Computed values

Calculations on orthorhombic BFN (Ba₂FeNbO₆) (#38) (-1% biaxial strain in the (001) plane) with PBE yield a volume of 13.6 Å³/atom.